reduced-density amorphous InGaZnO4 (ρ = 5.24 g cm⁻³), Zn atom (bonded to 4 O; 3.96 Å from the defect) at an O vacancy holding one H (charge +1; as H on metal; the missing O was bonded to 2 In and 1 Ga; nearest metals In at 2.0 Å, Ga at 2.0 Å, In at 2.1 Å, Ga at 3.0 Å and In at 3.5 Å) by r2SCAN (remark: such values missed their lab check; a learned potential made the glass) -> zinc-67 quadrupolar coupling C_Q 29.2 MHz, asymmetry parameter of the nuclear quadrupole interaction 0.74